Calculated properties

a-Si3N4 surface bearing 4.3 NH2 groups and 4.3 NH groups per nm², reaction N-H* + HfCp(NMe2)3 → N-Hf(NMe2)3* + CpH (HfCp(NMe2)3 = (cyclopentadienyl)tris(dimethylamido)hafnium), supercell area 1.16 nm², p_gas = 10 Pa by transition-state theory on ωB97M-V//r2SCAN+rVV10 (remark: r2SCAN+rVV10 missed its lab check on sticking probabilities; a lower, reacted state exists; crowded by its periodic images; its edge-sharing tetrahedra may be unusually reactive; one patch of a glass that a learned potential made; the slab has a lower form; with estimated vibrations) → log10 of the net rate per site in s⁻¹, ignoring competing reactions (150 °C) -9.0, log10 of the net rate per site in s⁻¹, ignoring competing reactions (250 °C) -8.1, log10 of the net rate per site in s⁻¹, ignoring competing reactions (350 °C) -7.5, log10 of the net rate per site in s⁻¹, ignoring competing reactions (450 °C) -7.0
amorphous WO3 with 4.1 OH per nm² (a model of tungsten's native oxide), carrying the product of O-H* + Ru(acac)3 → O-Ru(acac)2* + Hacac, reaction Ru(acac)2* + H2 → RuH(acac)* + Hacac, supercell area 1.46 nm², p_gas = 10 Pa by transition-state theory on r2SCAN+rVV10 (remark: not checked against measurements; one patch of a glass that a learned potential made; the precursor's own reaction is doubtful; with estimated vibrations) → Arrhenius activation energy of desorption of the gaseous product (250 °C) 0.57 eV, log10 of the prefactor of desorption of the gaseous product in s⁻¹ (250 °C) 18.4, log10 of the rate constant of desorption of the gaseous product in s⁻¹ (250 °C) 12.9